zinc-blende ZnS, vacancy-H pair (V_Zn–H_i) by HSE06 (remark: the host may rearrange around v_Zn–H_i(+1)) => metastable (0/1+) donor level above the valence band 0.66 eV, metastable (0/1+) donor level below the conduction band 2.71 eV
HP2-SiS2(100), outermost layer 2 S, subsurface Si, from the bulk band edges by r2SCAN => conduction band minimum below the vacuum level 4.07 eV